First-principles data

| Compound | Space group | Functional | Result |
|---|---|---|---|
| Ti2Hf | P6/mmm, no. 191 | r2SCAN | rigidity modulus 64.5 GPa; Young's modulus (Y) 161 GPa; Poisson's ratio 0.24; density 7.93 g/cm3; hydrostatic bulk modulus 104 GPa; universal anisotropy index A^U 0.13 |
| Zn2Au8Pd | C2/m, no. 12 | r2SCAN | plasma energy 7.32 eV; RMS Fermi velocity 11.0 ×10⁵ m/s; electrical resistivity times electron MFP 10.3 ×10⁻¹⁶ Ω m²; ω_p,min 7.02 eV; Drude plasma energy (maximum over directions) 7.71 eV; best-axis ρλ 9.58 ×10⁻¹⁶ Ω m² |